Calculated properties

Ti6C in Cmmm (constrained to the Ti6O lattice) was studied in DFT (PBEsol), where its intrinsic resistivity at 300 K equals 67.8 μΩ-cm. Within DFT (PBEsol), chalcopyrite CuGaSe2 in I-42d (-0.5% biaxial strain in the (100) plane) (remark: without LO-TO splitting) is found to have a highest optical phonon frequency at Γ of 245 1/cm. Measurements on unstrained CuGaSe2 (chalcopyrite, I-42d) find a highest zone-centre phonon of 273 cm⁻¹ (single crystal, E mode, Raman). Within DFT (r2SCAN), Ga3Cu2La in P6/mmm ((10-10) biaxial strain, ε∥ = +1.6%, ε⊥ = 0) is found to have a mean NN distance of 2.692 Å, a minimum first-shell coordination distance d_min of Cu of 2.592 Å and a longest Cu bond length in the first coordination shell of 2.619 Å. Within DFT (PBEsol), AuLa3N3 in P4/mmm (remark: without LO-TO splitting) is found to have a highest optical phonon frequency at Γ of 600 1/cm. SnMn3Nb2 in R-3m (constrained to the Nb2Mn3Ge lattice) was studied in MACE-MPA-0 (machine-learned potential) (remark: without LO-TO splitting), where its highest optical phonon frequency at Γ equals 421 1/cm. NiMo2FeTa2 in C2/m was studied in DFT (r2SCAN) (remark: doubtful: two programs disagree under PBEsol), where its mass per unit volume equals 12.58 g/cm^3. Within DFT-LDA, Mg5CdS5Se in P3m1 is found to have a formation energy per atom of -1.35 eV per atom. Within DFT-LDA, zirconium germanate (ZrGeO4) in Cmmm ((010) biaxial strain, ε∥ = -2.25%, ε⊥ = 0) is found to have a theoretical bandgap of 1.48 eV. Bi2La2O4SeS in Pm was studied in hybrid DFT (HSE06), where its formation energy per atom equals -2.07 eV per atom. ε-Ag3Sn in Pmmn (+2% biaxial strain in the (001) plane) was studied in DFT (r2SCAN), where its density of states within about 0.2 eV of the Fermi energy equals 0.238 states/eV per atom and its average in-plane stress (tensile positive) equals 2.006 GPa. Hg3Cd3Se5Te in P3m1 ((10-10) biaxial strain, ε = -1%) was studied in Stillinger-Weber (force field), where its strain-induced change in total energy equals 1.597 meV atom⁻¹ and its average in-plane stress (tensile positive) equals -0.893 GPa. Within BEEF-vdW, V3S2 in I4/mmm is found to have a volume per atom of 15.5 Å3/atom. PdPtS4Cl4 in P-1 was studied in r2SCAN+D3(BJ), where its highest Γ-point phonon frequency of the simulation cell equals 460.1 1/cm and its alloy formation enthalpy from the C2/m parent compounds PtS2Cl2 and PdS2Cl2 equals -0.026 meV atom⁻¹. Cs2SnCl2I2 in I4/mmm (+1.6% biaxial strain in the (100) plane) was studied in hybrid DFT (HSE06), where its volume per atom equals 45.0 Å3/atom. Within DFT (PBEsol), In2Ga2P3Bi in Cmm2 is found to have a polycrystalline shear modulus in the Voigt-Reuss-Hill approximation of 30.66 GPa, a polycrystalline Young's modulus (Hill) of 78.77 GPa, a Poisson's ratio (Hill) of 0.285, a longitudinal wave speed cL in a polycrystal of 4.301 km/s, a transverse acoustic velocity vT in polycrystalline form of 2.360 km/s and a Debye temperature from elastic constants of 266.8 K. Ba2Pb2SbSe2Br in I4/mmm was studied in HISS, where its me* equals 0.19 m_e. Within DFT (PBEsol), Mg2NaCsSbAs in Imm2 is found to have a longitudinal wave speed cL in a polycrystal of 2.993 km/s, a transverse acoustic velocity vT in polycrystalline form of 1.640 km/s and a Debye temperature from elastic constants of 173.2 K. boron subphosphide (B6P) in R-3m (at 5 GPa) was studied in DFT-LDA, where its directionally averaged hole effective mass (harmonic mean) equals 0.758 m_e. InCuTi2 in P4/mmm was studied in HSE12s, where its theoretical bandgap equals 0.00 eV. Within DFT (r2SCAN), LiCaBO3 in P-1 (remark: without LO-TO splitting) is found to have a highest optical phonon frequency at Γ of 1273 1/cm. Ta3Ti in P4/nmm (constrained to the TiV3 lattice) was studied in hybrid DFT (HSE06), where its theoretical bandgap equals 0.00 eV. TiSn2Se6 in C2/m (-2% biaxial strain in the (001) plane) was studied in r2SCAN+rVV10, where its density of states within about 0.2 eV of the Fermi energy equals 0.163 states/eV per atom. Within DFT (r2SCAN), AlBN2 in P3m1 ([11-20], [1-100] shear strain component = +6.75%) is found to have a strain-induced change in total energy of 14.22 meV atom⁻¹ and a shear stress τ of 6.984 GPa. barium orthosilicate (Ba2SiO4) in Fddd was studied in TASK, where its theoretical minimum direct energy gap equals 6.383 eV.